TASK predicts that NiPt in Amm2 (+1% uniaxial strain along [001]) has a magnetization M of 0.65 μB per atom. Measurements on unstrained NiPt (disordered, Fm-3m) find a saturation moment per atom of 0.25 μB (disordered, vibrating sample magnetometer).
HSE06 gives Mg2Sc2Pd3Pt9 in Cm, monoclinic (Cm ordered phase, 33% dissimilar pairs) a D(E) averaged from about 0.4 eV below to about 0.4 eV above EF of 0.610 states/eV per atom.
PET-OMAD-S (machine-learned potential) predicts that L12 Pt3In in Pm-3m, cubic (-1.6% uniaxial strain parallel to [110]) has an E(ε) − E(0) of 2.482 meV/atom and a tension-positive uniaxial stress of -3.237 GPa.
AM05 gives chalcopyrite cadmium tin arsenide in I-42d, tetragonal a heat of formation of -0.10 eV/atom. Experiment gives it a formation enthalpy of -60.7 kJ/mol.